DFT results

1. quartz (O2Si) in P3221, trigonal, defect pair of a Na interstitial defect and a S atom occupying an O lattice site, minimum-energy configuration at every charge state: DD-r2SCAN (remark: not checked against measurements) Ω_rel at q = 0 42.0 Å³
2. PtO(acac)* → PtO* + acac* on Pt(111), acac: acetylacetonate: optB88-vdW//rev-vdW-DF2 (remark: this method puts whole depositions too far uphill) energy of reaction with all species adsorbed separately 0.57 eV